Calculated properties

According to vdW-DF3-opt1, YAg2Si2 [I4/mmm] has an average volume per atom of 18.1 Å³ per atom.

According to r2SCAN+rVV10, Al5P3AsSb [R3m, no. 160] has an average volume per atom of 22.5 Å³ per atom.